BEEF-vdW + harmonic transition-state theory on rescaled rev-vdW-DF2 geometries and vibrations run on diffusion of subsurface O toward the Al/Rh-terminated RhAl(110) surface, 5.3 O/nm² adlayer (4/cell), weakest-bound atom, 2.15–4.3 Å deep → subsurface ≤ 2.15 Å deep, most stable site of each range, rest on the surface (remark: not checked against measurements) finished: log10 of the rate coefficient in 1/s at 200 °C = 11.1, log10 of the rate coefficient in 1/s at 300 °C = 11.5, log10 of the rate coefficient in 1/s at 400 °C = 11.7
transition-state theory on ωB97M-V//PBE0-D3(BJ) with Lindemann falloff run on gas-phase reaction SiCl3OCH(CH2N(CH3)2)(CH3) → CH3N(CH3)CH2C(CH3)O + SiHCl3 (remark: this method missed its lab check on main-group rates) finished: log10 of the first-order rate constant in s⁻¹ at 300 °C under 100 Pa of N2 = -10.4
transition-state theory on ωB97M-V//PBE0-D3(BJ) with Lindemann falloff run on gas-phase reaction BH2N(CH3)2 → BN(CH3)2 + H2 (remark: this method missed its lab check on main-group rates) finished: log10 of the first-order rate constant in s⁻¹ at 300 °C under 100 Pa of N2 = -21.1
transition-state theory on r2SCAN+rVV10 run on vitreous MgAl2O4, reaction Al-O + H2O → Al-OH + H-O of one molecule with one Al-O bond, one bond selected for low ETS, r = 1.83 Å, CN(attacked Al) = 4 O, CN(leaving O) = 3 Al, θ(Al–O–Al) = 112° and 131° relative to the bond (remark: not checked against measurements; a learned potential made the glass; other bonds change too; may be several orders of magnitude too high; the search is unsure in glasses with a metal; no tunnelling or back reaction) finished: decadic logarithm of the rate coefficient in s⁻¹ for a molecule in the site neighbouring the bond at 25 °C = 12.1
BEEF-vdW + harmonic transition-state theory on rescaled rev-vdW-DF2 geometries and vibrations run on inward diffusion of H at the Ir(111) surface, the most weakly bound atom of an adsorbed layer of 15.5 H atoms/nm² (9 per cell), with the others left on the surface, from its most stable site on the surface to that up to 2.15 Å deep, no tunneling (remark: not checked against measurements; a lower route may have been missed; rough, as the saddle is mainly a motion of other atoms) finished: log10 of the rate coefficient in 1/s at 200 °C = 2.3, log10 of the rate coefficient in 1/s at 300 °C = 4.2, log10 of the rate coefficient in 1/s at 400 °C = 5.6
r2SCAN+rVV10 + harmonic transition-state theory on rescaled rev-vdW-DF2 geometries and vibrations run on outward diffusion of C at the Pd(100) surface, 1.6 C atoms/nm², from its most stable site 2.15 to 4.3 Å deep to that up to 2.15 Å deep finished: log10 of the rate coefficient in 1/s at 200 °C = 0.8, log10 of the rate coefficient in 1/s at 300 °C = 2.9, log10 of the rate coefficient in 1/s at 400 °C = 4.4
rev-vdW-DF2 + harmonic transition-state theory run on diffusion of O toward the bulk at the Al/Sc-terminated Al3Sc(111) surface, weakest-bound atom of a 4.6 atoms/nm² O adlayer (4 per supercell), from its preferred adsorption site to its preferred subsurface site in the top 2.15 Å, others still adsorbed (remark: not checked against measurements) finished: log10 of the rate coefficient in 1/s at 200 °C = 4.4, log10 of the rate coefficient in 1/s at 300 °C = 5.9, log10 of the rate coefficient in 1/s at 400 °C = 6.9
r2SCAN+rVV10 + harmonic transition-state theory on rescaled rev-vdW-DF2 geometries and vibrations run on inward diffusion of H at the Si-terminated tetragonal MoSi2(112) surface, 1.2 H atoms/nm², from its most stable site up to 2.15 Å deep to that 2.15 to 4.3 Å deep, no tunneling (remark: not checked against measurements) finished: log10 of the rate coefficient in 1/s at 200 °C = 9.8, log10 of the rate coefficient in 1/s at 300 °C = 10.4, log10 of the rate coefficient in 1/s at 400 °C = 10.8
transition-state theory on PBE0-D3(BJ) with Lindemann falloff run on the gas-phase reaction Al(C2H5)2(hfac) → AlH(C2H5)(hfac) + C2H4, hfac: hexafluoroacetylacetonate (remark: the same calculation in ωB97M-V missed its lab check on main-group rates) finished: log10 of the first-order rate constant in s⁻¹ at 300 °C under 100 Pa of N2 = -6.1
BEEF-vdW + harmonic transition-state theory on rescaled rev-vdW-DF2 geometries and vibrations run on outward diffusion of O at the Al/Ir-terminated IrAl(110) surface, 2.0 O atoms/nm², from its most stable site up to 2.15 Å deep to that on the surface (remark: not checked against measurements) finished: log10 of the rate coefficient in 1/s at 200 °C = 12.5, log10 of the rate coefficient in 1/s at 300 °C = 12.6, log10 of the rate coefficient in 1/s at 400 °C = 12.8
RPBE + harmonic transition-state theory on rescaled rev-vdW-DF2 geometries and vibrations run on inward diffusion of O at the Si-terminated Mo3Si(110) surface, the most weakly bound atom of an adsorbed layer of 4.4 O atoms/nm² (3 per cell), with the others left on the surface, from its most stable site on the surface to that up to 2.15 Å deep (remark: not checked against measurements; the saddle leads to a state with a displaced host atom) finished: log10 of the rate coefficient in 1/s at 200 °C = -7.4, log10 of the rate coefficient in 1/s at 300 °C = -3.9, log10 of the rate coefficient in 1/s at 400 °C = -1.4
transition-state theory on r2SCAN-D4//PBE0-D3(BJ) with Lindemann falloff run on gas-phase reaction Al(N(CH3)2)Br2 → AlHBr2 + CH3NCH2 (remark: the same calculation in ωB97M-V missed its lab check on main-group rates; the saddle lies below the separated products) finished: log10 of the first-order rate constant in s⁻¹ at 300 °C under 100 Pa of N2 = -0.4
transition-state theory on PBE0-D3(BJ) with Lindemann falloff run on gas-phase reaction Al(CH3)Br2 → AlBr + CH3Br (remark: the same calculation in ωB97M-V missed its lab check on main-group rates) finished: log10 of the first-order rate constant in s⁻¹ at 300 °C under 100 Pa of N2 = -22.5
r2SCAN+rVV10 + harmonic transition-state theory on rescaled rev-vdW-DF2 geometries and vibrations run on hydrogen in-diffusion at Rh(111), the most weakly bound atom of an adsorbed layer of 10.6 H atoms/nm² (6 per cell), with the others left on the surface, from its most stable site up to 2.15 Å deep to that 2.15 to 4.3 Å deep, no tunneling (remark: not checked against measurements; the slab may have a lower magnetic state) finished: log10 of the rate coefficient in 1/s at 200 °C = 6.6, log10 of the rate coefficient in 1/s at 300 °C = 7.7, log10 of the rate coefficient in 1/s at 400 °C = 8.5
transition-state theory on ωB97M(2)//PBE0-D3(BJ) with Lindemann falloff run on gas-phase reaction Al(CH3CH(CH2)CH3)I2 → AlHI2 + CH3C(CH2)CH3 (remark: the same calculation in ωB97M-V missed its lab check on main-group rates; the saddle lies below the separated products) finished: log10 of the first-order rate constant in s⁻¹ at 300 °C under 100 Pa of N2 = 1.7
rev-vdW-DF2 + harmonic transition-state theory run on diffusion of subsurface O toward the Si-terminated CoSi2(111) surface, 2.0 O atoms/nm², from the lowest-energy site at a depth of 2.58–5.16 Å to the lowest-energy site within 2.58 Å below the surface (remark: not checked against measurements; the thin clean slab is slightly more stable with its upper planes slid) finished: log10 of the rate coefficient in 1/s at 200 °C = 3.8, log10 of the rate coefficient in 1/s at 300 °C = 5.4, log10 of the rate coefficient in 1/s at 400 °C = 6.6
transition-state theory on ωB97M-V with Lindemann falloff run on the gas-phase reaction cyclo[CH(CH2CH3)CH2CH2CH2CH2CH2] → cyclo[C(CH2CH3)CH2CH2CH2CH2CH] + H2 (remark: this method missed its lab check on main-group rates) finished: log10 of the first-order rate constant in s⁻¹ at 300 °C under 100 Pa of N2 = -27.4
r2SCAN+rVV10 + harmonic transition-state theory on rescaled rev-vdW-DF2 geometries and vibrations run on outward diffusion of N at the Cu(100) surface, 1.7 N atoms/nm², from its most stable site up to 2.15 Å deep to that on the surface finished: log10 of the rate coefficient in 1/s at 200 °C = 12.2, log10 of the rate coefficient in 1/s at 300 °C = 12.4, log10 of the rate coefficient in 1/s at 400 °C = 12.5
rev-vdW-DF2 + harmonic transition-state theory run on outward diffusion of B at the Ru/Si-terminated CsCl-type RuSi(110) surface, 1.4 B atoms/nm², from the lowest-energy site at a depth of 2.15–4.3 Å to the lowest-energy site within 2.15 Å below the surface (remark: not checked against measurements) finished: log10 of the rate coefficient in 1/s at 200 °C = -10.4, log10 of the rate coefficient in 1/s at 300 °C = -6.2, log10 of the rate coefficient in 1/s at 400 °C = -3.4
transition-state theory on ωB97M(2)//PBE0-D3(BJ) with Lindemann falloff run on gas-phase reaction Al(CH3CH(CH2)CH3)2Cp → AlH(CH3CH(CH2)CH3)Cp + CH3C(CH2)CH3 (remark: the same calculation in ωB97M-V missed its lab check on main-group rates) finished: log10 of the first-order rate constant in s⁻¹ at 300 °C under 100 Pa of N2 = 0.3
transition-state theory on r2SCAN+rVV10 run on BPSG (Si28B6P4O75 model, Si:B:P = 14:3:2), reaction Si-O + HF → Si-F + H-O of one molecule with one Si-O bond, for one 1.6 Å Si–O bond chosen for its low-energy transition state, attacked Si coordinated by 4 O, leaving O by 2 Si, Si–O–Si angle 138° (remark: not checked against measurements; the glass is a bond-switching model; may be several orders of magnitude too high; the highest of 2 saddles; no tunnelling or back reaction) finished: decadic logarithm of the rate coefficient in s⁻¹ for a molecule in the site neighbouring the bond at 25 °C = -0.5, log₁₀ of the pseudo-first-order rate constant per bond in s⁻¹, in equilibrium with gas at 1 bar and 25 °C = -2.0
transition-state theory on r2SCAN+rVV10 run on vitreous Si4O5N2, reaction Si-O + H2O → Si-OH + H-O of one molecule with one Si-O bond, one bond chosen as representative, 1.62 Å long, coordination 4 O at the attacked Si and 2 Si at the leaving O, angle at that O 128° (remark: not checked against measurements; a learned potential made the glass; may be several orders of magnitude too high; the highest of 2 saddles; no tunnelling or back reaction) finished: decadic logarithm of the rate coefficient in s⁻¹ for a molecule in the site neighbouring the bond at 25 °C = -21.7, log₁₀ of the pseudo-first-order rate constant per bond in s⁻¹, in equilibrium with gas at 1 bar and 25 °C = -22.2
BEEF-vdW + harmonic transition-state theory on rescaled rev-vdW-DF2 geometries and vibrations run on inward diffusion of O at the Al-terminated Al3Ti(110) surface, 1.4 O atoms/nm², from its most stable site up to 2.15 Å deep to that 2.15 to 5 Å deep (remark: not checked against measurements) finished: log10 of the rate coefficient in 1/s at 200 °C = 8.4, log10 of the rate coefficient in 1/s at 300 °C = 9.1, log10 of the rate coefficient in 1/s at 400 °C = 9.7
rev-vdW-DF2 + harmonic transition-state theory run on outward diffusion of H at the Co/Si-terminated CoSi(100) surface, 1.3 H atoms/nm², from its most stable site up to 2.15 Å deep to that on the surface, no tunneling (remark: not checked against measurements) finished: log10 of the rate coefficient in 1/s at 200 °C = 11.7, log10 of the rate coefficient in 1/s at 300 °C = 11.9, log10 of the rate coefficient in 1/s at 400 °C = 12.1
transition-state theory on r2SCAN-D4//PBE0-D3(BJ) with Lindemann falloff run on gas-phase reaction Al(C2H5)2(MeCp) → AlH(C2H5)(MeCp) + C2H4 (remark: the same calculation in ωB97M-V missed its lab check on main-group rates) finished: log10 of the first-order rate constant in s⁻¹ at 300 °C under 100 Pa of N2 = -0.2
rev-vdW-DF2 + harmonic transition-state theory run on oxygen in-diffusion at Ta(110), from the most stable adsorbed state of O to its most stable absorbed state at depth ≤ 2.15 Å, at 1.6 atoms/nm² finished: log10 of the rate coefficient in 1/s at 200 °C = -8.3, log10 of the rate coefficient in 1/s at 300 °C = -4.6, log10 of the rate coefficient in 1/s at 400 °C = -2.0
transition-state theory on r2SCAN+rVV10 run on amorphous SiO2 with one OH group to six Si (modelled as Si36O75H6), reaction Si-OH + NH3 → Si-NH2 + H2O of one molecule with one Si-OH bond, at one 1.61 Å bond picked as typical, with the attacked Si bonded to 4 O, and the leaving O to 1 H and 1 Si at an angle of 125° to the bond (remark: not checked against measurements; the glass is a bond-switching model; may be several orders of magnitude too high; no tunnelling or back reaction) finished: decadic logarithm of the rate coefficient in s⁻¹ for a molecule in the site neighbouring the bond at 25 °C = -8.1, log₁₀ of the pseudo-first-order rate constant per bond in s⁻¹, in equilibrium with gas at 1 bar and 25 °C = -15.3
transition-state theory on r2SCAN-D4//PBE0-D3(BJ) with Lindemann falloff run on gas-phase reaction Si(CH3)3(OC(CH3)(CHC(CH3)(O))) → Hacac + Si(CH2)(CH3)2, Hacac: acetylacetone (enol) (remark: the same calculation in ωB97M-V missed its lab check on main-group rates) finished: log10 of the first-order rate constant in s⁻¹ at 300 °C under 100 Pa of N2 = -13.1
transition-state theory on r2SCAN+rVV10 run on hydrogenated amorphous silicon carbonitride (SiCN:H) with 39% H (modelled as Si36N22C28H54), reaction Si-CH3 + H2 → Si-H + CH4 of one molecule with one Si-CH3 bond, at one 1.87 Å bond picked for a low transition state, with the attacked Si bonded to 2 N and 2 C, and the leaving C to 3 H and 1 Si at angles of 109°, 110° and 114° to the bond (remark: not checked against measurements; the glass is a bond-switching model; other bonds change too; may be several orders of magnitude too high; no tunnelling or back reaction) finished: decadic logarithm of the rate coefficient in s⁻¹ for a molecule in the site neighbouring the bond at 25 °C = -34.5, log₁₀ of the pseudo-first-order rate constant per bond in s⁻¹, in equilibrium with gas at 1 bar and 25 °C = -37.6
transition-state theory on ωB97M-V with Lindemann falloff run on gas-phase reaction SiH3OC(CF3)(CHC(CF3)(O)) → SiHOC(CF3)(CHC(CF3)(O)) + H2 (remark: this method missed its lab check on main-group rates) finished: log10 of the first-order rate constant in s⁻¹ at 300 °C under 100 Pa of N2 = -10.6
transition-state theory on r2SCAN+rVV10 run on vitreous HfO2, reaction Hf-O + H2 → Hf-H + H-O of one molecule with one Hf-O bond, one typical reaction site, bond length 2.17 Å, first shell of the attacked Hf: 7 O, of the leaving O: 4 Hf at 101°, 106° and 130° to the bond (remark: not checked against measurements; a learned potential made the glass; may be several orders of magnitude too high; the search is unsure in glasses with a metal; rough, as the saddle's unstable mode wasn't resolved; the attacked bond doesn't fully break; no tunnelling or back reaction) finished: decadic logarithm of the rate coefficient in s⁻¹ for a molecule in the site neighbouring the bond at 25 °C = -18.6, log₁₀ of the pseudo-first-order rate constant per bond in s⁻¹, in equilibrium with gas at 1 bar and 25 °C = -32.6
transition-state theory on r2SCAN+rVV10 run on amorphous TiO2, reaction Ti-O + HF → Ti-F + H-O of one molecule with one Ti-O bond, at one 1.88 Å bond picked for a low transition state, with the attacked Ti bonded to 6 O, and the leaving O to 3 Ti at angles of 94° and 131° to the bond (remark: not checked against measurements; a learned potential made the glass; may be several orders of magnitude too high; the search is unsure in glasses with a metal; the attacked bond doesn't fully break; a higher saddle may lie on the way; no tunnelling or back reaction) finished: decadic logarithm of the rate coefficient in s⁻¹ for a molecule in the site neighbouring the bond at 25 °C = 8.7, log₁₀ of the pseudo-first-order rate constant per bond in s⁻¹, in equilibrium with gas at 1 bar and 25 °C = 7.8